{"formula": "bare (100) face of TiN", "case": "reaction [C6H6N]* + Zr(NMe2)4 → NMe2* + [C6H6N]Zr(NMe2)3* (Zr(NMe2)4 = tetrakis(dimethylamido)zirconium) at a full inhibitor layer of aniline (bound by aniline → C6H6N* + ½ H2; 4.5 per nm²), less one molecule per cell,, lateral cell area: 1.78 nm²", "xc": "r2SCAN+rVV10", "remark": "an unconfirmed saddle", "TS Zr···N distance, shorter reacting contact [Å]": 2.36, "longer reacting Zr–N bond distance at the saddle point [Å]": 3.13, "N–Ti distance of the forming or breaking bond in the activated complex [Å]": 3.03}